At the rVV10 level, monoclinic tantalum(IV) telluride (No. 12) (remark: doubtful: a reported test of magnetic order or of stability may not show what is said of it) shows a density of states within about 0.4 eV of the Fermi level of 0.434 states/eV per atom. According to r²SCAN, S substituting for Cl in UPO4Cl (Cmcm) (1 in 4) (remark: doubtful) has a density of states within about 0.4 eV of the Fermi level of 0.250 states/eV per atom and a spin polarisation near the Fermi level of 99.99 %. At the BEEF-vdW level, neutral H_i in Hf3NbV8 (No. 8) (36-site supercell) (remark: doubtful: the cells may differ in a second way, such as a distortion that only some of them made, so their differences needn't come from the stated change) shows a density of states within about 0.4 eV of the Fermi level of 1.545 states/eV per atom. According to r2SCAN+SOC, BaCu4P2 (No. 166) has a density of states within about 0.4 eV of the Fermi level of 0.242 states/eV per atom.